Computed values

## hexafluorobutadiene adsorbed on a free monolayer of WS2, non-dissociative adsorption, θ = 0.72 nm⁻²
r²SCAN+rVV10 results
E_def(surface): 0.00 eV
E_def(adsorbate): 0.06 eV
interaction energy between the distorted adsorbate and distorted surface: -0.52 eV
non-local van der Waals contribution to the adsorption energy: -0.38 eV

## acetic acid adsorbed on AlN(0001), with three F for every four top Al atoms, coverage 1.00 per nm², intact
r²SCAN+rVV10 results
remark: the slab has an unscreened polarization field; a bond of the surface opens
E_def(surface): 1.23 eV
E_def(adsorbate): 0.54 eV
interaction energy between the distorted adsorbate and distorted surface: -4.92 eV
non-local van der Waals contribution to the adsorption energy: -0.28 eV

## NH2 adsorption on the bare tetragonal-phase SrTiO3(001) slab, SrO termination, non-dissociative adsorption, θ = 0.83 nm⁻²
r²SCAN+rVV10 results
remark: the real surface's reconstruction is left out
E_def(surface): 0.12 eV
E_def(adsorbate): 0.01 eV
interaction energy between the distorted adsorbate and distorted surface: -0.84 eV
non-local van der Waals contribution to the adsorption energy: -0.10 eV
ΔZPE of adsorption: 0.10 eV
ω_max of the adsorbate (harmonic): 3524 cm⁻¹

## Ta(NtBu)(NEt2)3 adsorbed on a free monolayer of WSe2, non-dissociative adsorption, θ = 0.66 nm⁻²
r²SCAN+rVV10 results
E_def(surface): 0.00 eV
E_def(adsorbate): 0.04 eV
interaction energy between the distorted adsorbate and distorted surface: -1.01 eV
non-local van der Waals contribution to the adsorption energy: -0.87 eV

## hexafluoroacetylacetone (enol) adsorbed on bare hexagonal La2O3(0001), non-dissociative adsorption, θ = 0.83 nm⁻²
r²SCAN+rVV10 results
E_def(surface): 1.32 eV
E_def(adsorbate): 2.03 eV
interaction energy between the distorted adsorbate and distorted surface: -5.73 eV
non-local van der Waals contribution to the adsorption energy: -0.66 eV

## RuCp2 adsorbed on Cu(100), with half a layer of Cl in fourfold hollows (c(2×2)), non-dissociative adsorption, θ = 0.99 nm⁻²
r²SCAN+rVV10 results
E_def(surface): 0.00 eV
E_def(adsorbate): 0.00 eV
interaction energy between the distorted adsorbate and distorted surface: -0.57 eV
non-local van der Waals contribution to the adsorption energy: -0.46 eV

## SiMeCl3 adsorbed on bare monoclinic HfO2(-111), non-dissociative adsorption, θ = 0.76 nm⁻²
r²SCAN+rVV10 results
remark: at best metastable, as a reacted form is lower in r2SCAN+rVV10
E_def(surface): 1.04 eV
E_def(adsorbate): 2.26 eV
interaction energy between the distorted adsorbate and distorted surface: -4.86 eV
non-local van der Waals contribution to the adsorption energy: -0.52 eV

## BCl3 adsorbed on GaAs(100)-(2×2), ending in As-S pairs, coverage 0.78 per nm², intact
r²SCAN+rVV10 results
E_def(surface): 0.21 eV
E_def(adsorbate): 0.95 eV
interaction energy between the distorted adsorbate and distorted surface: -1.80 eV
non-local van der Waals contribution to the adsorption energy: -0.31 eV
ΔZPE of adsorption: 0.00 eV
ω_max of the adsorbate (harmonic): 795 cm⁻¹

## Hf(OtBu)4 adsorbed on Si0.5Ge0.5(100)-(2×1), with one H on each dimer atom, non-dissociative adsorption, θ = 0.41 nm⁻²
r²SCAN+rVV10 results
remark: one random arrangement of the alloy
E_def(surface): 0.01 eV
E_def(adsorbate): 0.08 eV
interaction energy between the distorted adsorbate and distorted surface: -0.81 eV
non-local van der Waals contribution to the adsorption energy: -0.74 eV

## CO/fluorinated MgO(111), 13.1 nm⁻² bridging F, non-dissociative adsorption, θ = 1.09 nm⁻²
r²SCAN+rVV10 results
E_def(surface): 0.00 eV
E_def(adsorbate): 0.00 eV
interaction energy between the distorted adsorbate and distorted surface: -0.10 eV
non-local van der Waals contribution to the adsorption energy: -0.07 eV
ΔZPE of adsorption: 0.01 eV
ω_max of the adsorbate (harmonic): 2191 cm⁻¹

## O2 adsorbed on bare Ni(100), coverage 1.04 per nm², intact
r²SCAN+rVV10 results
remark: at best metastable, as a reacted form is lower in r2SCAN+rVV10
E_def(surface): 0.08 eV
E_def(adsorbate): 0.70 eV
interaction energy between the distorted adsorbate and distorted surface: -1.93 eV
non-local van der Waals contribution to the adsorption energy: -0.16 eV
ΔZPE of adsorption: 0.02 eV
ω_max of the adsorbate (harmonic): 914 cm⁻¹

## BCl3 on the clean W-terminated WC(0001) surface, non-dissociative adsorption, θ = 1.14 nm⁻²
r²SCAN+rVV10 results
remark: at best metastable, as a reacted form is lower in r2SCAN+rVV10
E_def(surface): 0.18 eV
E_def(adsorbate): 1.95 eV
interaction energy between the distorted adsorbate and distorted surface: -4.38 eV
non-local van der Waals contribution to the adsorption energy: -0.54 eV
ΔZPE of adsorption: 0.00 eV
ω_max of the adsorbate (harmonic): 606 cm⁻¹